First-principles data

When Cd2SSe4TeZn4 (Cm) is calculated with r2SCAN, the ΔEf is -0.8 eV/atom.
When Rh2TaZn (100) (I4/mmm) (thickness t = 6.1 Å) is calculated with PBEsol, the E_surf is 2.6 J/m^2.
We ran PBEsol on AlGa2Li3O6 (Cm) and found that its CBM effective mass is 0.34 m0.
We ran r2SCAN on the neutral v_O defect (site 1 of 4) in tavorite FLiNiO4S (periodic cell with 32 atoms) and found that its mean outward relaxation of the nearest neighbours around the defect is -0.042 Å and its maximum host-atom displacement is 1.044 Å.
When the (11-20) surface of CsHgInCl6 (P312) (13.5 Å film) is calculated with r2SCAN, the calculated Eg is 3.4 eV.
When the Au_Ir defect in CuIr2Mg3 (C2/m) (1 in every 8 substituted) is calculated with r2SCAN, the mean density of states in a window of roughly ±0.4 eV centred on EF is 0.270 states/eV per atom.
When a neutral Nb-on-V antisite in HfNb2VN4 (P3m1) (32-atom cell) is calculated with WC, the mean density of states in a window of roughly ±0.4 eV centred on EF is 0.295 states/eV per atom.
We ran r2SCAN on Co3Ni4V (I4/mmm) (remark: doubtful) and found that its ΔEf is -0.1 eV/atom.
When the Si_Ga defect (site 5 of 6) in As2Ga6NP3 (Pm) (1 in every 12 substituted) is calculated with r2SCAN, the lattice parameter a is 6.534 Å, the lattice parameter b is 3.888 Å, the lattice constant c is 9.185 Å, the avg. dopant–NN distance (4 neighbors) is 2.099 Å and the lattice volume change on a per-atom basis is 0.380 %.
We ran HSE06 on LiAuP2 (Cc) and found that its calculated maximum gap around the Fermi energy is 0.634 eV and its calculated occupied-unoccupied gap is 0.634 eV.
When the neutral v_Ga defect (site 3 of 6) in As2Ga6InP5 (R3m) (periodic cell with 42 atoms) is calculated with r2SCAN (remark: doubtful: the moment doesn't fit the electron count, so bands are partly filled on this k-mesh), the calculated maximum gap around the Fermi energy is 0.478 eV and the calculated occupied-unoccupied gap is 0.000 eV.
When ordered Ba0.25Sr0.75O (Amm2) is calculated with MACE-MPA-0 (machine-learned potential), the ΔEf is -2.7 eV/atom.
We ran rMS-RPBEl on In8Sn (001) (I4/mmm) (thickness t = 5.0 Å) (remark: doubtful: it includes the strain energy of another functional's geometry) and found that its E_surf is 0.4 J/m^2.
We ran r2SCAN on a (100) film of SrPdZnSn2 (about 9 Å thick (on the ordered crystal's own axes), with Pt for the outermost Pd) and found that its work function Φ is 3.9 eV.
When AlLa2Pd6 (0001) (R-3m) (thickness t = 17.4 Å) is calculated with r2SCAN, the average nearest-neighbor distance is 2.587 Å, the film thickness (nucleus to nucleus) is 15.17 Å and the minimum distance between any two atoms is 2.463 Å.
When CdGeK2O4 (100) (I-4) (thickness t = 14.7 Å) is calculated with r²SCAN+D3(BJ)-ATM, the E_surf is 0.7 J/m^2.
When MoWTe4 (Pmn21) is calculated with r²SCAN+D3(BJ), the mass density is 8.426 g/cm^3, the average nearest-neighbor distance is 2.737 Å, the lattice parameter a is 3.497 Å, the lattice parameter b is 6.290 Å, the lattice constant c is 14.16 Å and the mean Mo–neighbor distance (8 nearest neighbors) is 2.785 Å.
When BaMnP2S8 (P-3) is calculated with r²SCAN+rVV10, the magnetization M is 0.2 μB/atom.
We ran PBEsol on the La_W defect in β-Si2W (1 in every 9 substituted) and found that its ΔE_sub is 3.7 eV.
When the Sc_Y defect (next to 3 Bi, 2 Ga and 10 Y) in Bi3Ga3Y10 (P-62m) (1 in every 20 substituted) is calculated with HSE06, the mean density of states in a window of roughly ±0.4 eV centred on EF is 0.479 states/eV per atom.
We ran HSE06+D3(BJ) on In2SSe2 (C2/m) and found that its calculated Eg is 2.0 eV.
When a 2D slab of ordered PbS0.5Se0.5 is calculated with LDA (remark: doubtful), the E_vac − E_CBM is 3.3 eV.
When the (010) surface of LaCo2Zn5 (Immm) (7.2 Å film) is calculated with HSE12s, the calculated Eg is 0.0 eV.
We ran vdW-DF3-opt2 on O10P2TaV (P4mm) and found that its atomic volume is 12 Å^3/atom.